amorphous InGaZnO$_{4}$ with a low mass density of 5.53 g cm⁻³, Ga atom (bonded to 4 O; 3.30 Å from the defect) at an O vacancy holding two H (charge 0; as two H on metals; the missing O was bonded to 1 In, 1 Ga and 1 Zn; nearest metals Zn at 2.6 Å, In at 2.6 Å, Ga at 2.7 Å, Zn at 2.9 Å and Zn at 3.2 Å)
functional: r2SCAN meta-GGA
remark: such values missed their lab check; a learned potential made the glass; the sign means little, as η is near 1
quadrupole coupling C_Q of ⁷¹Ga: 15.3 MHz
field-gradient asymmetry η: 0.91